Simulation summary

- amorphous InGaZnO4 of low density (5.53 g/cm³), In atom (neighbours O at 2.04, 2.05, 2.06, 2.15 and 2.62 Å; nearest metal In at 3.15 Å; 2.63 Å from the defect) at interstitial H (charge +1; as a hydroxyl; nearest metals Zn at 2.3 Å, Ga at 2.5 Å, In at 2.6 Å, Zn at 2.8 Å and In at 2.9 Å): r2SCAN (remark: such values missed their lab check, which had only other elements; a learned potential made the glass; the sign means little, as η is near 1) quadrupole coupling C_Q of ¹¹⁵In 261 MHz, field-gradient asymmetry η 0.91
- amorphous SiO2 surface with 4.1 OH groups per nm², band of the antisymmetric Si-O stretch of O bonded to two Si (one mode per cell) at the reacting site after the step O-H* + SiMe3Cl → O-SiMe3* + HCl, 1.5 nm² cell: PBEsol (remark: one small patch, and a learned potential made the glass; the product may have lower forms) mean length of the stretching bonds 1.624 Å
- adsorbed BCl3 on the hydroxylated (001) surface of monoclinic HfO2, with 7.6 bridging OH groups per nm², coverage 0.95 per nm², intact: HSE06-D3//r2SCAN+rVV10 (remark: not checked against measurements) adsorption energy (negative if bound) -2.18 eV